## Pb3HgS2Se2 (Cm)
HSE06@PBE results
calculated band gap: 0.93 eV